Crystal	Symmetry	Theory	Remark	Result
hexagonal Y3S5	P63/mmc	r2SCAN+rVV10	the magnetic order is undecided	largest atomic magnetic moment 0.19 μ_B; volume magnetization μ0M 0.05 T; absolute spin polarisation at the Fermi level 48 %; ferromagnetic stabilization energy relative to the lowest competing magnetic order 0.0 meV per magnetic atom
orthorhombic MnFeB4	Cmmm	DFT-r2SCAN	-	largest atomic magnetic moment 3.84 μ_B; volume magnetization μ0M 0.00 T; absolute spin polarisation at the Fermi level 0.00 %; ferromagnetic stabilization energy relative to the lowest competing magnetic order -99 meV per magnetic atom
TcO3	Pnma	DFT-r2SCAN	the magnetic order is undecided	largest atomic magnetic moment 0.19 μ_B; volume magnetization μ0M 0.00 T; ferromagnetic stabilization energy relative to the lowest competing magnetic order -2 meV per magnetic atom
tetragonal LiGdHfO4	P4/nmm	DFT-r2SCAN	-	largest atomic magnetic moment 6.85 μ_B; volume magnetization μ0M 0.00 T; ferromagnetic stabilization energy relative to the lowest competing magnetic order -4 meV per magnetic atom